| compound | space group | case | method | remark | result |
|---|---|---|---|---|---|
| Ca$_2$Nb$_2$O$_7$ | #227 | Ca 2p, reference: calcium, in space group 225 | r2SCAN | - | electron binding energy with the valence band edge E$_v$ taken as zero 344.53 eV; ΔBE -1.67 eV; initial-state shift -4.13 eV; relaxation contribution to the binding energy shift 2.46 eV |
| Ag8Te3Se | P1 | - | r2SCAN + spin-orbit coupling | The undoped crystal's own electrons and holes change the coefficient by 10 μV/K or more up to 10¹⁹ per cm³ at 600 K and up to 10²⁰ at 900 K, and the second set's often at heavier doping and lower temperature too. Those values, of which some even have their sign reversed, hang on the gap, and on giving electrons and holes the same relaxation time. r2SCAN usually makes a gap too narrow. HSE06 gives these bands a gap of 0.56 eV | thermopower of the undoped material at 300 K assuming DOS-proportional scattering -530 μV/K; thermopower of the undoped material at 600 K assuming DOS-proportional scattering -280 μV/K; thermopower of the undoped material at 900 K assuming DOS-proportional scattering -194 μV/K |
| CaZnO$_2$ | #62 | - | r2SCAN | - | energy above the ground-state hull 34 meV atom⁻¹; E$_{coh}$ 4.70 eV/atom; theoretical density 4.80 g/cc |
| YPdGa | #62 | - | r2SCAN | - | rms atomic displacement of yttrium per Cartesian direction at 298 K 0.094 angstrom; rms atomic displacement of palladium per Cartesian direction at 298 K 0.096 angstrom; rms atomic displacement of gallium per Cartesian direction at 298 K 0.097 angstrom |
| SnMoO4 | I41md | - | r2SCAN+U and HSE06 | - | vibrational frequency with the highest IR intensity 461 1/cm; integrated intensity of the strongest infrared absorption band 1643 km/mol; total integrated IR intensity 6721 km/mol; frequency of the highest polar LO mode 731 1/cm |
| KNdTe$_2$ | #166 | - | r2SCAN+rVV10 | - | enthalpy of formation -1.7 eV/atom |
| LiBaAs | #187 | positive charge carriers (holes) | r2SCAN + spin-orbit coupling | The undoped crystal's own electrons and holes change the coefficient by 10 μV/K or more up to 10¹⁸ per cm³ at 900 K, and the second set's often at heavier doping and lower temperature too. Those values hang on the gap, and on giving electrons and holes the same relaxation time. r2SCAN usually makes a gap too narrow. HSE06 gives these bands a gap of 1.20 eV | peak relaxation-time-normalized power factor at 300 K 6.5 ×10¹⁰ W/(m K² s); peak relaxation-time-normalized power factor at 600 K 20 ×10¹⁰ W/(m K² s); peak relaxation-time-normalized power factor at 900 K 39 ×10¹⁰ W/(m K² s) |
| BaGa$_2$GeS$_6$ | #1 | - | r2SCAN | - | index of refraction (polarization at polar angle 44° from z, azimuth −122° from x) 2.269; index of refraction (polarization at polar angle 84° from z, azimuth 142° from x) 2.286; index of refraction (polarization at polar angle 46° from z, azimuth 46° from x) 2.342 |
| TaRuAs | F-43m | - | r2SCAN | - | frequency of the highest polar LO mode 305 1/cm |
| Be2Si2AsP3 | C2 | - | r2SCAN | signs depend on the cell's orientation | Pockels coefficient r$_{41}$ -0.62 pm/V; Pockels coefficient r$_{52}$ -0.58 pm/V; Pockels coefficient r$_{12}$ 0.58 pm/V; Pockels coefficient r$_{61}$ 0.57 pm/V; Pockels coefficient r$_{63}$ -0.56 pm/V; Pockels coefficient r$_{43}$ -0.54 pm/V |
| Sr$_3$Sn$_2$O$_7$ | #139 | - | r2SCAN | - | vibrational frequency with the highest IR intensity 702 1/cm; integrated intensity of the strongest infrared absorption band 2130 km/mol; total integrated IR intensity 8426 km/mol; frequency of the highest polar LO mode 778 1/cm |
| K$_2$EuF$_6$ | #71 | - | r2SCAN | may be too low, without LO-TO splitting | phonon cut-off frequency ν$_{max}$ 409 1/cm |
| GeB$_4$O$_7$ | #31 | - | r2SCAN | signs depend on the cell's orientation | NLO coefficient d32 -1.65 pm/V; NLO coefficient d31 -1.27 pm/V; NLO coefficient d33 1.05 pm/V |
| KDy2Cl7 | P21/c | - | r2SCAN+rVV10 and r2SCAN | - | electron polaron coupling constant α 6.49; mean polar LO phonon energy 23 meV |
| ErAl$_2$Ge$_2$ | #164 | - | r2SCAN | - | intraband plasma frequency Ω$_p$ 5.0 eV; RMS Fermi speed 0.84 ×10⁶ m/s; ω$_{log}$ 15 meV; ħω̄_2 21 meV; Eliashberg function moment 2∫ω α²F(ω) dω 140 meV²; energy below which phonons contribute 50% of the EPC constant λ 14 meV |
| PtSi3P2 | P1 | at 600 K | r2SCAN | - | frequency at which the normalised accumulated lattice thermal conductivity for 100 nm crystallites reaches 50% 79 1/cm; frequency at which the normalised accumulated lattice thermal conductivity for 100 nm crystallites reaches 90% 169 1/cm |
| Zr$_2$Al$_4$C$_5$ | #166 | - | r2SCAN | - | mean CLTE (100 K) 2.0 ppm/K; mean CLTE (200 K) 4.4 ppm/K; mean CLTE (300 K) 6.0 ppm/K; mean CLTE (400 K) 6.8 ppm/K; mean CLTE (500 K) 7.3 ppm/K; mean CLTE (700 K) 7.8 ppm/K |
| Ag$_2$CuPSe$_4$ | #82 | electrons in the conduction band | HSE06 + spin-orbit coupling | - | S (600 K, doping 1e+18 cm⁻³) -337 μV/K; S (600 K, doping 1e+19 cm⁻³) -159 μV/K; S (600 K, doping 1e+20 cm⁻³) -76 μV/K |
| Co$_3$V$_2$O$_8$ | #36 | at 300 K | r2SCAN+U | - | lattice thermal conductivity κ$_L$ 6.8 W m-1 K-1; κ$_L$ (isotopically pure) 6.8 W m-1 K-1; phonon thermal conductivity κ$_{ph}$ in grains of size 100 nm 4.3 W m-1 K-1; phononic thermal diffusivity 2.4 mm²/s; C$_V$/V 2.82 MJ/(m³ K); anharmonic linewidth/frequency (heat-capacity-weighted, %) 2.1 |
| double perovskite NaBa$_2$IO$_6$ | - | - | r2SCAN | - | mean onsite force constant of the sodium atoms 78 N/m; mean onsite force constant of the barium atoms 92 N/m; mean onsite force constant of the iodine atoms 909 N/m; mean onsite force constant of the oxygen atoms 202 N/m |
| Ag$_2$ZrTeO$_6$ | #148 | positive charge carriers (holes) | r2SCAN + spin-orbit coupling | - | peak relaxation-time-normalized power factor at 300 K 17 ×10¹⁰ W/(m K² s); peak relaxation-time-normalized power factor at 600 K 20 ×10¹⁰ W/(m K² s); peak relaxation-time-normalized power factor at 900 K 20 ×10¹⁰ W/(m K² s) |
| SrAl$_2$As$_2$ | #166 | - | r2SCAN+rVV10 | - | mean phonon frequency ⟨ω⟩ for Sr atoms 119 1/cm; mean phonon frequency ⟨ω⟩ for Al atoms 266 1/cm; mean phonon frequency ⟨ω⟩ for As atoms 159 1/cm |
| LaAgOS | P4/nmm | - | r2SCAN | - | √⟨u_c²⟩ of Ag at 298 K 0.150 angstrom; rms displacement of Ag perpendicular to c at 298 K 0.171 angstrom; √⟨u_c²⟩ of La at 298 K 0.082 angstrom; rms displacement of La perpendicular to c at 298 K 0.075 angstrom; √⟨u_c²⟩ of O at 298 K 0.096 angstrom; rms displacement of O perpendicular to c at 298 K 0.079 angstrom |
| Pd$_2$ZrO$_6$ | #162 | - | r2SCAN | - | hole Fröhlich parameter α$_h$ 1.54; binding energy of the hole polaron 98 meV; mean polar LO phonon energy 62 meV |
| Zn$_2$GeTe$_4$ | #121 | - | r2SCAN and r2SCAN+rVV10 | signs depend on the cell's orientation | Pockels tensor component r$_{41}$ (electronic part) 7.00 pm/V; Pockels tensor component r$_{63}$ (electronic part) 7.33 pm/V |
| α-Hf2O(PO4)2 | C2/m | at 600 K | r2SCAN | - | median mean free path of heat-carrying phonons 15 nm; median velocity of the phonons responsible for heat conduction 2.8 km s⁻¹; median heat-carrier lifetime 4.1 ps |
| CaAg$_2$SiTe$_4$ | #121 | positive charge carriers (holes) | HSE06 + spin-orbit coupling | - | S (300 K, doping 1e+18 cm⁻³) 460 μV/K; S (300 K, doping 1e+19 cm⁻³) 276 μV/K; S (300 K, doping 1e+20 cm⁻³) 133 μV/K; S (300 K, doping 1e+21 cm⁻³) 49 μV/K |
| Sr$_5$Ge$_2$N$_6$ | #15 | electrons in the conduction band | r2SCAN + spin-orbit coupling | - | S (900 K, doping 1e+18 cm⁻³) -485 μV/K; S (900 K, doping 1e+19 cm⁻³) -290 μV/K; S (900 K, doping 1e+20 cm⁻³) -117 μV/K |
| SbS$_2$ | #12 | positive charge carriers (holes) | r2SCAN + spin-orbit coupling | - | peak relaxation-time-normalized power factor at 300 K 16 ×10¹⁰ W/(m K² s); peak relaxation-time-normalized power factor at 600 K 40 ×10¹⁰ W/(m K² s); peak relaxation-time-normalized power factor at 900 K 61 ×10¹⁰ W/(m K² s) |
| NaLiS | #129 | - | r2SCAN | - | enthalpy of formation -1.4 eV/atom |
| chalcopyrite CuInS$_2$ | #122 | - | r2SCAN | - | Fröhlich coupling constant α$_h$ 0.50; electron Fröhlich coupling constant 0.15 |
| Ni$_3$In$_2$Sn | #191 | - | r2SCAN | - | electron-phonon coupling parameter λ$_{ep}$ 0.21; proportion of the total e-ph coupling strength λ carried by the three lowest-lying branches 23 %; T$_c$ 0.00 K; anisotropic superconducting transition temperature 0.00 K; Sommerfeld constant γ including the electron-phonon factor (1 + λ) 11 mJ/(K² mol of formula units); DOS at E$_F$ summed over both spin channels 0.64 per eV per atom |